With r2SCAN+rVV10, we obtain for GaMe3 adsorbed on a free monolayer of MoS2, with one top S in 16 missing (associative (non-dissociative) adsorption at 0.72 nm⁻²) a shortest bond from adsorbate Ga to surface S of 2.85 Å and a largest change in Ga-C bond length on adsorption of 0.012 Å.